DFT results

melt-quenched amorphous InGaZnO4 (quench rate 3 K/ps), O atom (bonded to 2 In, 1 Ga and 1 Zn; 3.28 Å from the defect) at an O vacancy (charge +2; the missing O was bonded to 2 In, 1 Ga and 1 Zn; nearest metals In at 2.4 Å, In at 2.5 Å, Zn at 2.5 Å, Ga at 2.9 Å and Ga at 3.4 Å)
functional: r²SCAN
remark: such values missed their lab check; a learned potential made the glass
¹⁷O quadrupolar coupling constant C_Q: 4.27 MHz
EFG tensor asymmetry: 0.52